H2 adsorbed on Ru(0001) precovered with 1.9 dmbd per nm², 1.59 nm² cell, dmbd: 2,3-dimethylbutadiene by optB88-vdW//rev-vdW-DF2 (remark: the same calculation in rev-vdW-DF2 missed its lab check on clean surfaces; an adsorbed state may be short-lived; it may split as it lands; the clean surface's cell may differ in width) → change in adsorption energy relative to the clean surface (positive = weaker binding) 0.14 eV
atomic hydrogen adsorbed on the Mo(110) surface at a cyclopentadienyl precoverage of 2.3 nm⁻², surface cell area 1.75 nm² by r²SCAN+rVV10//rev-vdW-DF2 (remark: the same calculation in rev-vdW-DF2 missed its lab check on clean surfaces; the clean surface's cell may differ in width) → change in adsorption energy relative to the clean surface (positive = weaker binding) -0.03 eV